DFT results

With r2SCAN, we obtain for La2NbCo3Be12 [No. 191] a magnetic moment per atom of 0.00 Bohr magnetons per atom. Calculations on CaNiH3 [Pm-3m] with r2SCAN yield a magnetic moment per atom of 0.00 Bohr magnetons per atom. Calculations on FePtSb5As [No. 12] with r2SCAN yield a magnetic moment per atom of 0.00 Bohr magnetons per atom. Calculations on Sr3SnTe4 [No. 166] with r2SCAN+rVV10 yield a magnetic moment per atom of 0.00 Bohr magnetons per atom. Calculations on KAsTeS [No. 9] with r2SCAN+rVV10 yield a magnetic moment per atom of 0.00 Bohr magnetons per atom. Calculations on MgAl38SiSb40 [No. 111] with r2SCAN+rVV10 yield a magnetic moment per atom of 0.00 Bohr magnetons per atom. With r2SCAN+U, we obtain for Cu3ScGa2O6 [No. 164] a magnetic moment per atom of 0.00 Bohr magnetons per atom. With r2SCAN+rVV10, we obtain for scandium disilicate [No. 62] a magnetic moment per atom of 0.00 Bohr magnetons per atom. Calculations on Tl3HgO4 [No. 221] with r2SCAN yield a magnetic moment per atom of 0.00 Bohr magnetons per atom. With PBEsol, we obtain for MgPdSn [No. 216] a magnetic moment per atom of 0.00 Bohr magnetons per atom. Calculations on BaYAlTiO6 [No. 8] with r2SCAN yield a magnetic moment per atom of 0.00 Bohr magnetons per atom. With r2SCAN+rVV10, we obtain for LuZnHfN3 [No. 160] a magnetic moment per atom of 0.00 Bohr magnetons per atom. With r2SCAN, we obtain for SrMg3Ag2 [No. 191] a magnetic moment per atom of 0.00 Bohr magnetons per atom. With r2SCAN+rVV10, we obtain for Mg2Be8Se9S [No. 115] a magnetic moment per atom of 0.00 Bohr magnetons per atom. With r2SCAN, we obtain for CuCoSe2S2 [No. 14] (remark: the magnetic order is undecided) a magnetic moment per atom of 0.05 Bohr magnetons per atom. With r2SCAN+U, we obtain for CsTlNi2Cr3O12 [No. 198] (remark: the magnetic order is undecided) a magnetic moment per atom of 0.00 Bohr magnetons per atom. With r2SCAN, we obtain for CsBa2Pd2Si15 [No. 119] a magnetic moment per atom of 0.00 Bohr magnetons per atom. With r2SCAN, we obtain for Ba2ZrSbO6 [No. 146] a magnetic moment per atom of 0.00 Bohr magnetons per atom. With r2SCAN+U, we obtain for Th2S3-type titanium sesquioxide [No. 62] a magnetic moment per atom of 0.00 Bohr magnetons per atom. Calculations on Zr3AlC [No. 63] with r2SCAN yield a magnetic moment per atom of 0.00 Bohr magnetons per atom. With r2SCAN, we obtain for Be4AlAsSe4 [R3m] a magnetic moment per atom of 0.00 Bohr magnetons per atom. Calculations on ordered Mg2.75Hg0.25As2 [No. 5] with r2SCANh yield a magnetic moment per atom of 0.00 Bohr magnetons per atom. With r2SCAN, we obtain for K2SeS4 [No. 92] a magnetic moment per atom of 0.00 Bohr magnetons per atom. Calculations on CsMn4O8 [No. 8] with r2SCAN yield a magnetic moment per atom of 0.08 Bohr magnetons per atom. Calculations on RbPbF3 [Amm2] with r2SCAN+rVV10 yield a magnetic moment per atom of 0.00 Bohr magnetons per atom. With r2SCAN, we obtain for TlCuCd2As2Se6 [No. 121] a magnetic moment per atom of 0.00 Bohr magnetons per atom. With HSE06+D3, we obtain for BSF [No. 186] a magnetic moment per atom of 0.00 Bohr magnetons per atom. Calculations on LaZn2 [No. 191] with r2SCAN yield a magnetic moment per atom of 0.14 Bohr magnetons per atom. Calculations on thionyl fluoride [No. 29] with HSE06+D3 yield a magnetic moment per atom of 0.00 Bohr magnetons per atom. With r2SCAN+rVV10, we obtain for In5Te6 [No. 12] a magnetic moment per atom of 0.00 Bohr magnetons per atom. Calculations on FeOF [P-6m2] with r2SCAN+U yield a magnetic moment per atom of 0.00 Bohr magnetons per atom. Calculations on Si16BC14N [Pmm2] with r2SCAN yield a magnetic moment per atom of 0.00 Bohr magnetons per atom.